Task: estimate the HSE06 hybrid DFT result for O_i point defect near the SiO2-on-Si3N4 interface (distance to interface 2 = 1.4 Å, in a-Si3N4, CN(Si) = 2 at q = +2, CN(Si) = 2 at q = -2) (remark: one site in one model; shallow levels aren't counted; includes a wider rearrangement of the stack; the defect moves or rebonds away from this site; its depth differs with its charge).
Answer: preferred charge state for a Fermi level at the valence band top of amorphous Si3N4 2 e and defect charge state with the Fermi level at the conduction band edge of amorphous Si3N4 -2 e